Pca2_1 ZrO₂ (001) slab in vacuum (6 cation layers), bulk polarization along c, 1×2 supercell (53 Å²) containing 1 Zn in place of Zr in the central layers and 1 O vacancy, with 2 OH⁻ bound to the positive termination and as many H⁺ to the negative
functional: r²SCAN on r²SCAN+rVV10 geometries
remark: not checked against measurements; the doped film is only metastable; includes a rearrangement of a face
solution energy, taking up wurtzite ZnO and giving off monoclinic ZrO₂: 0.712 eV per Zn

free-standing rock-salt (Fm-3m) MgO(100) slab with 7 cation layers, 3×3 cell, bare, 1 Zn_Mg per 79 Å² cell, dopants in the outermost cation layer
functional: PBEsol on r²SCAN+rVV10 geometries
remark: not checked against measurements
solution energy (taking up wurtzite ZnO and giving off rock-salt MgO): 0.018 eV per Zn
vacuum-level step change ΔΔE_vac (doped minus undoped, dopant side minus opposite side): 0.08 eV